Computed values

When Co on Al's site in zinc-blende AlAs (F-43m) (with the pure elements as reservoirs) is calculated with r2SCAN with HSE06 band edges (remark: not checked against measurements), the energy of defect formation with the Fermi level at the gap centre is 1.97 eV and the favoured charge state with the Fermi energy at the middle of the band gap is -1 e.
When the reaction NO* → N* + O* on Mo/Si-terminated tetragonal MoSi2(110) is calculated with r2SCAN+rVV10//rev-vdW-DF2 (remark: not checked against measurements), the reaction energy with each species adsorbed separately is -2.82 eV.
When Al(CH3CH(CH2)CH3)2* + TaF5* → Al(CH3CH(CH2)CH3)2F* + TaF4* on the Al-terminated Al3Ta(110) surface is calculated with r2SCAN+rVV10//rev-vdW-DF2 (remark: this method puts whole depositions too far uphill), the reaction energy with each species adsorbed separately is -0.84 eV.
When a shorted capacitor of wurtzite Al0.67Sc0.33N (0001) between Cu(111) electrodes (8 cation planes thick, ordered alloy with zigzag chains of the rarer cation, fcc Cu strained to fit the film, abrupt single-domain model, at the interface that the polarization points away from) is calculated with r2SCAN+rVV10 (remark: not checked against measurements), the N_contacts/A for Sc(film)–Cu(electrode) is 16.9 per nm², the length of the shortest contact between scandium in the film and copper in the electrode is 2.73 Å and the mean contact distance between the film's scandium and the electrode's copper atoms is 3.12 Å.
When Sc-doped monoclinic ZrO2 (P21/c) with Sc on 6.25% of cation sites and charge-compensating vacancies on 1.56% of O sites (stress-free, one quasi-random Zr30Sc2O63 cell) is calculated with HSE06 on r2SCAN+rVV10 geometries (remark: not checked against measurements), the calculated band gap (counting any defect levels) is 4.94 eV.
We ran a collision-limit estimate on CCSD(T)//PBE0-D3(BJ) on the gas-phase reaction Cu(nacnac)(C2H4) → Cu(nacnac) + C2H4 (nacnac: N,N'-dimethyl-2,4-pentanediiminato) (remark: not checked against measurements) and found that its common logarithm of an upper bound on the high-pressure-limit rate constant in s⁻¹ at 200 °C is 3.5, its common logarithm of an upper bound on the high-pressure-limit rate constant in s⁻¹ at 300 °C is 6.1 and its common logarithm of an upper bound on the high-pressure-limit rate constant in s⁻¹ at 400 °C is 7.9.
We ran r2SCAN+rVV10 on one Kr atom in Si32P4O74 model of phosphosilicate glass with one phosphorus atom per eight silicon atoms (at one cell's lowest site, centred 3.02 Å from the nearest atom of the undisturbed glass, closest contact Kr to O 3.21 Å) (remark: not checked against measurements; the glass is a bond-switching model) and found that its E_sol (vs. free gas, < 0 if bound) is -0.23 eV and its zero-point vibrational energy (ZPVE) correction to the solution energy is 0.01 eV.
We ran PBE0-D3(BJ)//ωB97X-D3(BJ) on the gas-phase dissociative electron attachment e⁻ + SiH(NHtBu) → SiH + NHtBu⁻ (remark: not checked against measurements) and found that its Eth (thermochemical, 0 K) is 3.61 eV.
When a Ga atom (bonded to 4 O; 3.97 Å from the defect) at interstitial H (charge -1; as a hydroxyl; nearest metals Zn at 2.5 Å, In at 2.5 Å, In at 2.6 Å, Zn at 2.6 Å and In at 3.6 Å) in amorphous InGaZnO4 of low density (5.24 g/cm³) is calculated with r2SCAN (remark: not checked against measurements; a learned potential made the glass; metals trap two of the electrons, and in HSE06 such forms are almost never as stable as charge +1; includes a lasting rearrangement of the glass; without the cell's charged background, about 0.2 eV higher per unit of positive charge; with the core hole its sign may differ), the initial-state contribution to the Ga 1s binding energy shift from the average over Ga atoms in the defect-free film is -0.32 eV and the initial-state Ga 1s core-level binding energy shift relative to the same atom in the defect-free structure is 0.14 eV.
When the aqueous cleavage of the Si-O bond of Si(OSi(OH)3)2F-OSi(OH)3 (a cluster model of SiO2) by H3PO4 (3 further explicit waters, etchant at 1 mol/L, associative path) is calculated with PBE0-D3(BJ)/SMD//B3LYP-D4 (remark: this method missed its lab check), the complexation free energy at 25 °C (reactant complex minus separated reactants) is -13.6 kJ mol⁻¹, the ΔG‡(TS1) vs. separated reactants (Si–O formation, 25 °C) is 42.3 kJ mol⁻¹, the free energy of the adduct intermediate relative to the isolated reactants at 25 °C is 38.3 kJ mol⁻¹, the Gibbs free energy of TS2 (Si–O bond cleavage with H transfer) relative to the separated reactants at 25 °C is 63.4 kJ mol⁻¹ and the Gibbs free energy change from the separated reactants to the product complex at 25 °C is 12.9 kJ mol⁻¹.
When the band of the bend of OH bonded to Si (the lower in wavenumber of 2 such; 11 modes per cell) on 4H-SiC(0001) surface with each topmost Si atom terminated by one OH group (1.0 nm² cell) is calculated with r2SCAN+rVV10 (remark: an idealized termination), the harmonic band position averaged over modes with intensities as weights is 1000 cm-1 and the harmonic vibrational frequency upon H-to-D isotopic substitution is 759 cm-1.
We ran harmonic transition-state theory on RPBE//rev-vdW-DF2 on the reaction HCOOH* + O* → HCOO* + OH* on Mo(110) precovered with 10.7 O per nm² (1.12 nm² cell) (remark: the layer has a lower arrangement that the search missed) and found that its log10 of the reverse rate coefficient in s⁻¹ per surface site at 300 °C, for unit coverages of the reacting species is 8.0.
We ran r2SCAN+rVV10 on atomic Cl adsorbed on TiN(111), with a full layer of O in the places of the next N, and H on one O in three (coverage 1.08 per nm²) (remark: an idealized termination; a bond of the surface opens) and found that its surface distortion energy is 2.64 eV, its interaction term of the adsorption energy, with adsorbate and surface in their deformed geometries is -5.46 eV, its adsorption energy contribution from nonlocal vdW correlation is 0.00 eV, its ZPE change on adsorption is 0.03 eV and its harmonic wavenumber of the highest-frequency adsorbate mode is 463 cm-1.
We ran rev-vdW-DF2//r2SCAN+rVV10 on the reaction AsH3(g) → AsH2* + H* (dissociative adsorption; AsH2 goes to the Si atom and H to the P atom) at the two atoms of one dimer (bare Si and bare P) on clean Si(001)-(2×1) (2.36 nm² cell) (remark: not checked against measurements; the adsorbed state is at another site) and found that its adsorption energy prior to reaction, negative for binding is -0.79 eV.
We ran r2SCAN on Si-site P neighboring Si-site C in beta-trisilicon tetranitride (No. 176) (in its lowest form at each charge) (remark: its two charges lie on unlike sites or axes; not checked against measurements) and found that its trap level Et − Ev (0/+) is 2.40 eV, its linear pressure coefficient of ε(+1/0) − E_VBM is 3 meV/GPa and its pressure coefficient of EC − ε(+1/0) is 11 meV/GPa.
When gaseous Se(NH2)(NEtMe)⁻ (doublet, in loosely held pieces, anion of: amido(ethylmethylamido)selenium) is calculated with ωB97X-D3(BJ) (remark: the ion is at best metastable), the smallest Se–N separation is 1.940 Å.
When H_i in a-In-Zn-O (In:Zn = 2:1) (168-atom sample no. 1) is calculated with HSE06 (remark: a learned potential made the glass; not checked against measurements; the RPA puts such levels lower in energy), the conduction band minimum minus the (+1/-1) transition level from the lowest formation energy over sites in each charge state (only the hydride included for -1) is -1.29 eV and the depth of the thermodynamic transition level ε(+1/-1) below the CBM, using the most stable site for each charge is -0.61 eV.
We ran r2SCAN+rVV10 on one Au atom on suspended single-layer 1H-WS2 with a vacancy cluster of one W plus its six nearest-neighbour S atoms (remark: this method missed its lab check; the empty opening is metastable) and found that its adsorption energy at the most stable site, relative to the isolated atom (positive = bound) is 6.30 eV, its formation energy at the most stable site, referenced to bulk Au is -2.48 eV and its relative energy of the deepest site (zero: adatom on pristine sheet) is -5.33 eV.
When the reaction O-[C6H11]* + Ru(EtCp)2 → O-Ru(EtCp)* + [C6H11]EtCp (Ru(EtCp)2 = bis(ethylcyclopentadienyl)ruthenium) at a full inhibitor layer of 3-hexyne (bound by hexyne + H* → C6H11*; 2.7 per nm²), less one molecule per cell, on amorphous TiO2 surface with an OH density of 4.1 nm⁻² (1.46 nm² cell) is calculated with optB88-vdW//r2SCAN+rVV10 (remark: not checked against measurements; an unconfirmed saddle; one patch of a glass that a learned potential made), the transition-state energy relative to the separated reactants is 0.78 eV and the transition-state energy relative to the adsorbed state is 2.16 eV.
When the gas-phase reaction IrH(PF3)4 → Ir(PF3)4 + H is calculated with ωB97M(2)//PBE0-D3(BJ) (remark: not checked against measurements), the ΔrH(298 K) is 357.4 kJ mol⁻¹.
When a rutile cell of 16 TiO2 formula units with 1 Ti replaced with Ca and 2 H inserted interstitially (lowest arrangement found, stress-free, space group P1, the ideal rutile cell's axes a ≤ b) is calculated with PBEsol (remark: the same calculation in r2SCAN+rVV10 missed its lab check; the rutile cell can't hold a distortion that may lower it; undoped rutile TiO2 comes out much too soft), the ω_soft (E ∥ a) is 112 cm-1, the b-axis soft-mode frequency is 105 cm-1, the soft-mode frequency along the c axis is 77 cm-1, the proportion of the ionic dielectric response along a arising from the soft phonon is 0.10, the fraction of the b-axis ionic permittivity due to the soft mode is 0.10 and the soft-mode dielectric strength normalised to the sum over all polar phonons (E ∥ c) is 0.11.
When a single gas-phase pair of neutral P and Pb atoms (lowest electronic state found, relative to the separate atoms) is calculated with scalar-relativistic PBE0 (remark: not checked against measurements), the interatomic potential energy U(r) at r = 0.3 Å is 7291.3 eV, the interatomic potential energy U(r) at r = 0.35 Å is 4929.2 eV, the interatomic potential energy U(r) at r = 0.4 Å is 3441.7 eV, the interatomic potential energy U(r) at r = 0.45 Å is 2455.8 eV, the interatomic potential energy U(r) at r = 0.5 Å is 1791.5 eV and the interatomic potential energy U(r) at r = 0.6 Å is 1017.6 eV.
When one Ag atom on free-standing monolayer h-BN with a single N vacancy is calculated with HSE06+rVV10 on r2SCAN+rVV10 geometries (remark: not checked against measurements), the energy barrier for penetration through the sheet from above, measured from the landing site is 3.62 eV and the penetration barrier from below, relative to the landing site is 3.62 eV.
We ran HSE06-D3(BJ)//r2SCAN+rVV10 on the reaction O-H* + Mo(NtBu)2(NMe2)2 → O-Mo(NtBu)(NHtBu)(NMe2)2* (Mo(NtBu)2(NMe2)2 = bis(tert-butylimido)bis(dimethylamido)molybdenum) on amorphous Ta2O5 surface with an OH density of 4.7 nm⁻² (1.27 nm² cell) (remark: not checked against measurements; one patch of a glass that a learned potential made; the slab has a lower form) and found that its energy of the adsorbed products relative to the separated reactants is -2.00 eV.